First-principles data

Within r²SCAN, ZrTc2 (P63/mmc) is found to have a formation energy per atom of -0.35 eV per atom.
LaBi3Ge5HBO17 (P1, no. 1) was studied in r2SCANh, where its formation energy per atom equals -1.82 eV per atom.
Within r²SCAN, Li3CuGa2Al2Ge8N16 (P1) is found to have a formation energy per atom of -0.56 eV per atom.
Hg3As4O12I2 (P-1) was studied in r2SCAN+rVV10, where its formation energy per atom equals -1.06 eV per atom.
Pd2W2Mo3N3 (P3m1, no. 156) was studied in r²SCAN, where its formation energy per atom equals -0.30 eV per atom.
Within r²SCAN, LaScCCl2 (P21/m) is found to have a formation energy per atom of -1.68 eV per atom.
NiIn6Hf(BO3)8 (R-3, no. 148) was studied in r²SCAN, where its formation energy per atom equals -2.37 eV per atom.
Within r2SCAN+U, TaVO5 (P4/n, no. 85) is found to have a formation energy per atom of -2.77 eV per atom.
Within r²SCAN, CuGeAsTe (Pmn21) is found to have a formation energy per atom of -0.09 eV per atom.
Ni4Al5S (I4/mmm, no. 139) was studied in r²SCAN, where its formation energy per atom equals -0.64 eV per atom.
Ti4Ta2AuC4Cl3 (C2/m, no. 12) was studied in r²SCAN, where its formation energy per atom equals -1.15 eV per atom.
Na2DyTcO6 (P21/c, no. 14) was studied in r²SCAN, where its formation energy per atom equals -2.20 eV per atom.
Within r2SCAN+rVV10, GeSbO3(AsO4) (P-1) is found to have a formation energy per atom of -1.53 eV per atom.
Within r2SCAN+rVV10, NaAgGeS3 (Cc, no. 9) is found to have a formation energy per atom of -0.63 eV per atom.
tetragonal spinel CoMn2O4 was studied in r2SCAN+U, where its formation energy per atom equals -1.84 eV per atom.
Within r²SCAN, V5Mn4Fe2 (R-3m, no. 166) is found to have a formation energy per atom of -0.18 eV per atom.